Simulation summary

| formula | space group | case | functional | remark | result |
|---|---|---|---|---|---|
| InSe | - | two-dimensional crystal, in-plane strain: +3%, biaxial | DFT (PBEsol) | - | strain energy 8.855 meV atom⁻¹; mean normal membrane stress (tension positive) 0.949 N/m |
| monoclinic ScGaInAlO6 | Cm, #8 | +1.6% [010] uniaxial strain, lateral dimensions fixed | DFT (PBEsol) | - | strain energy 2.573 meV atom⁻¹; σ (uniaxial, tension positive) 4.729 GPa |
| K2NaAlF6 | Fm-3m | -2.25% biaxial strain in the (111) plane | DFT (PBEsol) | - | strain energy 4.096 meV atom⁻¹; mean biaxial stress (tension positive) -2.252 GPa |
| Ga2AlAs3 | I-4m2 | +3% biaxial strain in the (001) plane | GFN1-xTB (tight binding) | - | strain energy 9.208 meV atom⁻¹; mean biaxial stress (tension positive) 2.018 GPa |
| TiMo3Co8 | P-4m2 | +2% biaxial strain in the (001) plane, other dimensions held | EAM (force field) | - | strain energy 11.88 meV atom⁻¹; mean biaxial stress (tension positive) 7.018 GPa |
| rhombohedral Bi3Se4 | R-3m, #166 | uniaxial strain ε = +0.8% along [1-100] | PBE+D3(BJ) | doubtful | strain energy -0.073 meV atom⁻¹ |
| monoclinic Sc4InN5 | C2/m, #12 | uniaxial strain ε = +1.6% along [001] | DFT (PBEsol) | - | strain energy 3.245 meV atom⁻¹; σ (uniaxial, tension positive) 5.891 GPa |
| cubic Sr2ZrFeO6 | Fm-3m, #225 | uniaxial strain ε = +1.6% along [110] | MACE-MPA-0 (machine-learned potential) | - | strain energy 1.573 meV atom⁻¹; σ (uniaxial, tension positive) 2.382 GPa |
| monoclinic GaAlNP | Cm, #8 | (001)-plane biaxial strain: +1.6% | MACE-MPA-0 (machine-learned potential) | - | strain energy 3.751 meV atom⁻¹; mean biaxial stress (tension positive) 2.428 GPa |
| monoclinic RbAgAu6S4 | Cm, #8 | uniaxial strain ε = +1% along [010] | PET-OMat-S (machine-learned potential) | - | strain energy 1.179 meV atom⁻¹; σ (uniaxial, tension positive) 1.391 GPa |
| hexagonal TaVN2 | P-6m2, #187 | (10-10)-plane biaxial strain: -2.4% | DFT (PBE) | doubtful | strain energy 29.30 meV atom⁻¹ |
| vacancy-ordered double perovskite Cs2ZrI6 | - | (001)-plane biaxial strain: +0.8% | DFT-LDA | - | strain energy 0.378 meV atom⁻¹; mean biaxial stress (tension positive) 0.173 GPa |